Crystal	Space group	Method	Near-Fermi-level density of states (DOS, window half-width ≈ 0.4 eV) [states/eV per atom]	Spin polarization P close to the Fermi level [%]	Maximum atom-resolved spin moment [Bohr magnetons]
PdPtCo₂Ge₂	P4mm	HSE06 hybrid DFT	0.223	-19.28	1.495